DFT results

DFT (r2SCAN) predicts that the (10-10) face of titanium chromium carbide (TiCrC2) (P63/mmc) has a work function Φ of 4.23 eV. DFT (r2SCAN) gives the InP(001)–Y interface an energy per unit interface area of -4.04 J m⁻². a dielectric-dependent hybrid with spin–orbit coupling predicts that SrZr0.5Ti0.5O3/SrZr0.5Hf0.5O3 grown on SrZr0.5Ti0.5O3(001) (remark: this method failed a lab check: barrier for electrons) has a ΔEc (SrZr0.5Hf0.5O3 relative to SrZr0.5Ti0.5O3) of 1.21 eV. r2SCAN+rVV10 with HSE06 band edges predicts that the Pt(111)/MgCO3(10-14) interface (remark: this method failed a lab check: a barrier's change between two metals on one substrate) has a ΦBn of 3.56 eV and a ΦBp of 3.59 eV. r2SCAN+rVV10 predicts that Fm-3m Ag(100) on P63mc KSnAs(10-10) has a shortest interfacial contact distance of 2.77 angstrom and an interface dipole Δ of 1.32 eV. r2SCAN+rVV10 predicts that LuIr2(111) covered by Au(111) has an ideal work of separation (W_sep) of 3.76 J m⁻², a shortest interfacial contact distance of 2.74 angstrom and a contact potential difference of 1.09 eV. DFT (r2SCAN) predicts that yttrium cobalt selenide (Y4CoSe3) (P2/c) has a computed band gap Eg of 0.19 eV. HSE06 with spin–orbit coupling predicts that Zn0.4375Cd0.5625Se/Cd0.6875Mg0.3125S0.875Se0.125 grown on Zn0.5Cd0.5Se(001) has a ΔEc (Cd0.6875Mg0.3125S0.875Se0.125 relative to Zn0.4375Cd0.5625Se) of 0.189 eV, a ΔEv (Zn0.4375Cd0.5625Se relative to Cd0.6875Mg0.3125S0.875Se0.125) of 0.647 eV, a computed Eg(Zn0.4375Cd0.5625Se) of 1.68 eV and a computed Eg(Cd0.6875Mg0.3125S0.875Se0.125) of 2.52 eV.